{"compound": "reaction Ta((CH3)3CN)(N(CH3)2)2(NH2)* + H* → Ta((CH3)3CN)(N(CH3)2)(NH2)* + HN(CH3)2* on N-terminated ε-TaN(10-11)", "method": "rev-vdW-DF2", "remark": "this method missed its lab check", "activation barrier from the separately adsorbed reactants [eV]": 1.96}
{"compound": "Ir(CH3C(O)CHC(CH2)O)(acac)2(ads) → Ir(acac)2(ads) + CH3C(O)CHC(CH2)O(ads) on Ir(100)", "system": "acac: acetylacetonate", "method": "RPBE//rev-vdW-DF2", "remark": "this method puts whole depositions too far uphill", "reaction energy (each species adsorbed separately) [eV]": -1.28}
{"compound": "Pb single atom on free-standing 1L h-BN with a four-atom vacancy cluster (one N plus three neighbours) whose 6 rim atoms are substituted by O", "system": "where it lands", "method": "r²SCAN+rVV10", "remark": "this method missed its lab check", "distance from the sheet's mid-plane [Å]": 2.45}
{"compound": "Zn2SnO4 (P4122) with Zr on 12.5% of the Sn sites (1.5×10²¹ cm⁻³)", "system": "periodic array of neutral dopants, at the undoped r2SCAN lattice, no spin-orbit coupling", "method": "LAK on r²SCAN geometries", "remark": "the same calculation in HSE06 missed its lab check", "calculated change in the band gap on doping (between the host-like band edges) [eV]": 0.179}
{"compound": "bare tetragonal W2N(001), of the β-Mo2N type", "system": "ordered monolayer of the thiol C18H38S (R-SH → RS* + ½ H2, R = octadecyl)", "method": "r²SCAN+rVV10 on rev-vdW-DF2 geometries", "remark": "this kind of calculation missed its lab check", "packing density with the lowest energy per molecule (out of 3.64 and 5.46) [molecules/nm²]": 3.64}
{"compound": "unpassivated (001) face of β-Mo2N", "system": "ordered monolayer of the carboxylic acid C19H38O2 (R-COOH → RCOO* + ½ H2, R = octadecyl), 3.69 molecules per nm², 2 per cell", "method": "rev-vdW-DF2", "remark": "this kind of calculation missed its lab check; r2SCAN+rVV10's magnetism here may be an artefact; such tilts were far too large", "mean tilt of the tails from the surface normal [degrees]": 47.5}
{"compound": "gaseous GaCl2(iPr-amd)", "system": "name: dichloro(N,N'-diisopropylacetamidinato)gallium", "method": "binary-encounter-Bethe (BEB) theory on Hartree-Fock orbitals with an ωB97M-V threshold", "remark": "not checked against measurements", "electron-impact ionization rate coefficient (Maxwellian electrons, kT = 2 eV) [m³/s]": 5.9e-16, "electron-impact ionization rate coefficient (Maxwellian electrons, kT = 3 eV) [m³/s]": 5e-15, "electron-impact ionization rate coefficient (Maxwellian electrons, kT = 5 eV) [m³/s]": 3.5e-14, "electron-impact ionization rate coefficient (Maxwellian electrons, kT = 10 eV) [m³/s]": 2e-13}
{"compound": "OOH on C2H5/Ru(0001) at a precoverage of 5.9 C2H5/nm²", "system": "1.02 nm² cell", "method": "optB88-vdW//rev-vdW-DF2", "remark": "the same calculation in rev-vdW-DF2 missed its lab check on clean surfaces; an adsorbed state may be short-lived", "formation energy (against H2O(g) and H2(g)) [eV]": 3.18}
{"compound": "an O vacancy with added H near the interface of amorphous ZrO2 on amorphous Al2O3", "system": "0.6 Å into the amorphous ZrO2 from interface 1", "method": "DFT-r2SCAN", "remark": "one site in one model; the passivant doesn't stay bonded at the defect; its depth differs with its charge; this method missed its lab check", "O-H bond length (charge state +3) [Å]": 0.971, "harmonic O-H stretch wavenumber (charge state +3) [cm-1]": 3653, "anharmonic O-H stretch wavenumber (charge state +3) [cm-1]": 3474, "harmonic O-D stretch wavenumber (charge state +3) [cm-1]": 2659, "anharmonic O-D stretch wavenumber (charge state +3) [cm-1]": 2564}
{"compound": "adsorbate-free Y2O3(111) (bixbyite)", "system": "ligand transfer O* + COF2 → O-COF* + F*, which hands F to a top Y atom (originally bonded to 5 O), 1.94 nm² cell", "method": "ωB97M-V//r²SCAN+rVV10", "remark": "not checked against measurements; a halogen has also taken the site of a surface O; the ligand ends on another atom", "reaction energy (from the separated reactants to the product, at the best site found) [eV]": -4.28}
{"compound": "SiO2 film on (11-20)-oriented 4H-SiC", "system": "C atom (bonded to 1 C at 1.51 Å and 3 Si at 1.95 to 1.99 Å; 1.6 Å from the defect's centre; 2.4 Å into the 4H-SiC from the interface) at a Si vacancy (charge +2; 3.8 Å into the 4H-SiC from the interface) in a stack", "method": "HSE06 ΔSCF", "remark": "atoms' shifts narrowly missed their lab check; one small model of the interface; atoms move off their sites", "core-level C 1s binding-energy shift (relative to the same atom without the defect) [eV]": 1.80}
{"compound": "gaseous S2F10", "system": "name: disulfur decafluoride", "method": "binary-encounter-Bethe (BEB) theory on G0W0 levels//ωB97X-D3(BJ)", "remark": "not checked against measurements", "electron energy at the peak of the ionization cross section [eV]": 120}
{"compound": "the gas-phase ligand exchange SiBr4 + SiH2Cl2 → SiHBr3 + SiHBrCl2", "method": "ωB97X-D3(BJ)", "activation entropy at 298 K and 1 bar (from separated reactants, singlet path) [J/(mol K)]": -167.7, "zero-point contribution to the activation enthalpy (from separated reactants, singlet path) [kJ/mol]": 3.4}
{"compound": "hydroxylated α-Al2O3(0001) slab carrying 15.3 bridging OH groups per square nanometer of surface", "system": "Si atom (in a molecule with no bond to the surface; bonded to 2 N and 2 C) of intact adsorbed SiMe2(NMe2)2, coverage 0.73 per nm²", "method": "r²SCAN on r²SCAN+rVV10 geometries", "Bader charge of Si (ground state) [e]": 2.94, "Bader charge of Si (with the core hole, counting its charge) [e]": 2.40, "adsorbate's gain of Bader electrons with the core hole (which overstates the charge transfer)": 0.07}
{"compound": "NiI2(ads) on Ni2Al3(10-11) with Al termination", "method": "RPBE//rev-vdW-DF2", "remark": "the same calculation in rev-vdW-DF2 missed its lab check on binding energies", "harmonic free energy of adsorption at 10 Pa (200 °C) [eV]": -3.16, "harmonic free energy of adsorption at 10 Pa (300 °C) [eV]": -2.89, "harmonic free energy of adsorption at 10 Pa (400 °C) [eV]": -2.61}
{"compound": "HfZrO4", "space_group": "Pc", "system": "N–F complex (N_O–F_O), polar orthorhombic phase, Hf and Zr in alternate (001) planes, charge +1, spin 1/2, on the O site with 1 Hf and 2 Zr at a mean 2.11 Å and the O site with 2 Hf and 1 Zr at a mean 2.11 Å, about C1 symmetry, nucleus: Hf with 1 N at 2.11 Å and 6 O at 2.12 to 2.23 Å, 2.11 Å from the atom with the most spin", "method": "r²SCAN on HSE06 geometries", "remark": "this charge is never the stable one", "net spin on the atom (in its Voronoi cell) [electrons]": -0.005}
{"compound": "interstitial Ni in amorphous In2O3", "system": "charge +2, mean over cells", "method": "r²SCAN+rVV10 on r²SCAN geometries", "remark": "not checked against measurements; a learned potential made the glass; charge or spin leaves the guest in some cells; an electronic state is unsure", "barrier to migrate 10 Å from its lowest site [eV]": 2.36}
{"compound": "adsorbate-free Mo(110)", "system": "band of the C-H stretch of CH bonded to two C and two Mo (the lower in wavenumber of 2 such; one mode per cell) at the reacting site after the step aniline → NHPh* + H* (aniline dissociates at a bond to H), 1.1 nm² cell", "method": "rev-vdW-DF2", "remark": "not checked against measurements; the product may have lower forms", "infrared intensity (per cell, field normal to the surface) [km/mol]": 0.0}
{"compound": "amorphous SiO2 with an areal fluorine density of 4.1 atoms/nm²", "system": "etch step (*O)2SiF2 + HF(g) → (*O)SiF3 + *OH (HF breaking the Si-O back bond; once the site has reacted with 1 HF), at the Si that starts bonded to F at 1.56, F at 1.57, O at 1.60 and O at 1.60 Å, whose 1.60 Å bond breaks, 1.45 nm² cell", "method": "rev-vdW-DF2//r²SCAN+rVV10", "remark": "r2SCAN+rVV10 missed its lab check on barriers; one patch of a glass that a learned potential made; one site of one small amorphous model; the surface is metastable, as it has a lower form", "activation barrier (from the adsorbed state) [eV]": 1.05, "transition-state energy (relative to the separated reactants) [eV]": 0.74, "reverse barrier [eV]": 1.08, "overall barrier (largest rise from any state to a later one) [eV]": 1.05}
{"compound": "4H-SiC", "space_group": "P6_3mc", "system": "H–S complex (H_i–S_C), on the quasi-cubic site of C, net spin 0 μB at charge +3 and 1 μB at charge +2", "method": "DFT-HSE06", "remark": "it has rearranged away from the named sites; one charge is never the lowest (negative U); the pair isn't bound at some charges", "mass-weighted displacement ΔQ between the charge states (+3/+2) [amu^½ Å]": 1.66, "largest displacement of an atom between the charge states (+3/+2) [Å]": 0.99}
{"compound": "decomposition of SiH2I2* to SiH2I* + I* over silicon-terminated TaSi2(10-12) with preadsorbed chlorine (9.2 atoms/nm²)", "system": "1.53 nm² cell", "method": "RPBE//rev-vdW-DF2", "remark": "the surface itself rearranges; the layer rearranges into a higher form than its reference, and a lower one may exist; the layer has a lower arrangement that the search missed; the barrier may be too high, as the path starts above the reactants' lowest state; counts from the reactant's rearranged layer; the top may be too high, as its layer is in a higher form than the reactant's; may include a further rebuilding of the surface; the layer is metastable; DFT didn't follow the whole path", "reverse activation barrier from the separately adsorbed products [eV]": 1.38}
{"compound": "F-covered GaAs(110) at a coverage of 11.8 F atoms/nm², starting from the clean surface", "system": "removal of one surface atom as GaF(g), 1.35 nm² cell", "method": "HSE06//r²SCAN+rVV10", "remark": "not checked against measurements; a rebuilt layer, which a real surface needn't reach; an upper bound", "removal energy (at the easiest site found, with any ligands taken from the surface) [eV]": 3.39}
{"compound": "reaction [CrO2(OH)2] + C2H2O4 ⇌ [CrO2(C2O4)(H2O)2] in aqueous solution", "system": "ligand, in any protonation state: oxalate", "method": "ωB97M-V/SMD//B3LYP-D4 with 12 explicit outer waters", "remark": "not checked against measurements, and ωB97M-V/SMD's mean absolute error on binding constants is 2.5 log units; a species often fell apart among outer waters; a species may have a lower form", "log10 of the equilibrium constant at 25 °C": -4.0, "standard Gibbs energy of reaction at 25 °C [kJ/mol]": 23.0}
{"compound": "reaction Al(N(CH3)2)(C2H5)* → Al(N(CH3)2)* + C2H5* on Al-terminated D023-ZrAl3(110)", "method": "rev-vdW-DF2", "remark": "this method puts whole depositions too far uphill", "reaction energy (each species adsorbed separately) [eV]": 0.62}
{"compound": "first intermediate in the aqueous cleavage of the Si-N bond of Si(NH2)F2-N(SiH3)2 (a cluster model of silicon nitride) by HF with H3PO4", "system": "3 further explicit waters, etchant at 1 mol/L, its parts already together, associative path; at this point: adduct", "method": "B3LYP-D4/C-PCM", "Si-N distance (bond to the leaving group) [Å]": 1.725}
{"compound": "Cl-covered Ge(001)-2×1", "system": "reaction AsH3(g) + Cl* → AsH2* + HCl(g) (exchange with a surface group; the two bonds swap partners) at a surface Sn atom next to Ge, 2.56 nm² cell", "method": "r²SCAN+rVV10", "length of the new As-Sn bond in the product [Å]": 2.61}
{"compound": "SnF4 (001)", "system": "reaction Sn(HCOO)3* + F* → Sn vacancy + SnF(HCOO)3(g) at a top Sn atom (originally bonded to 6 F), 1.65 nm² cell", "method": "HSE06-D3(BJ)//r²SCAN+rVV10", "remark": "not checked against measurements", "desorption energy of the etch product [eV]": 3.32}
{"compound": "(Ca, Zr) co-doped layered hexagonal AlN with 16.7% Ca and 16.7% Zr on the cation sites, layers held flat", "system": "clamped to the wurtzite phase's (0001) plane at 0% biaxial strain, one quasi-random Al32Ca8Zr8N48 cell", "method": "DFT-PBEsol", "remark": "not checked against measurements", "lattice constant a [Å]": 3.310, "lattice constant c [Å]": 4.623}
{"compound": "C", "space_group": "Fd-3m", "system": "C–C complex (C_i–C_i), charge -1, C1 symmetry, local vibrational mode: the 9th highest of 9 found about its light atoms, mostly of atoms other than the defect's C and C", "method": "DFT-r2SCAN", "harmonic wavenumber [cm-1]": 1374, "harmonic wavenumber (¹³C in place of ¹²C at both of the defect's C) [cm-1]": 1372}
{"compound": "hydrolytic cleavage of the silicon–germanium bond of the SiGe model compound SiH2(OH)-GeH3 facilitated by aqueous H3PO4", "system": "3 further explicit waters, etchant at 1 mol/L, direct path with no adduct", "method": "LC-ωPBE-D3(BJ)/SMD//B3LYP-D4", "remark": "this method missed its lab check; ωB97M-V's barriers for Ge and SiGe are far above those from measured etch rates", "Gibbs energy barrier at 25 °C (largest rise from the reactants or any minimum reached first) [kJ/mol]": 114.4, "log10 of the Eyring rate per bond in s⁻¹ (25 °C, 1 mol/L of etchant)": -7.2}
{"compound": "SiHCl3 adsorbed on the N(CH3)2-precovered, Si-terminated C54-TiSi2(111) surface (3.7 N(CH3)2/nm²)", "system": "1.36 nm² cell", "method": "r²SCAN+rVV10//rev-vdW-DF2", "remark": "the same calculation in rev-vdW-DF2 missed its lab check on clean surfaces; a pose with a barely broken bond is lower; an adsorbed state may be short-lived", "change in adsorption energy from the clean surface (positive if weaker) [eV]": -0.03}
{"compound": "the reaction Si3H8* → SiH3SiH2SiH2* + H* on Si-terminated tetragonal WSi2(112) precovered with 14.5 Si per nm²", "system": "1.24 nm² cell", "method": "optB88-vdW//rev-vdW-DF2", "remark": "the same calculation in rev-vdW-DF2 missed its lab check on clean surfaces' barriers; the surface itself rearranges; an adsorbed state may be short-lived; the barrier may be far too high, as the path may not begin at the reactant's lowest pose; the search may have missed a lower arrangement of the layer", "reverse activation barrier from the separately adsorbed products [eV]": 2.01}